| formula | case | functional | remark | shortest B-F bond distance [Å] | d_max(B–F) [Å] | adsorbate–surface B–O bond length [Å] | vertical position with respect to the top non-H surface atom prior to adsorption [Å] |
|---|---|---|---|---|---|---|---|
| aminated monoclinic HfO2(001), with 3.8 bridging NH2 and 3.8 bridging OH per nm² | B atom (bonded to 3 F, and to O of the surface) of intact adsorbed BF3, coverage 0.95 per nm² | r2SCAN+rVV10 | the surface is metastable, as it has a lower form | 1.36 | 1.45 | 1.46 | 1.0 |